DFT results

We ran vdW-DF3-opt1 on the point defect Cd$_{\mathrm{Zn}}$ in CaRhZn in C2/m (1-in-12 replacement) and found that its density of states N(E) averaged over approximately E$_F$ ± 0.4 eV is 0.568 states/eV per atom.
We ran DFT-r2SCAN on CaLa$_3$Rh$_4$Sn$_8$ in Cm and found that its density of states N(E) averaged over approximately E$_F$ ± 0.4 eV is 0.401 states/eV per atom and its ΔH$_{mix}$ relative to CaRhSn$_2$ (Cmcm) and LaRhSn$_2$ (Cmcm) is 0.486 meV per atom.